Calculations on a C atom (in C4H12N2Sn, which has no bond to the surface; bonded to 3 H and N; one of 4 alike) of reacted Sn(NMe2)4 (split into C7H21N3Sn (with CH3 from the slab, with no bond to the surface) and C2H6N (on Si)) on α-cristobalite SiO2(101) with 4.9 Si-CH3 per nm² (coverage 0.61 per nm²) with r2SCAN on r2SCAN+rVV10 geometries (remark: other products may be lower) yield a Bader charge of C (ground state) of 0.40 e, a Bader charge of C (with the core hole, counting its charge) of -0.75 e, an adsorbate's gain of Bader electrons with the core hole (which overstates the charge transfer) of 0.10 and a range of the initial-state C 1s shifts over the like atoms (highest less lowest) of 0.16 eV.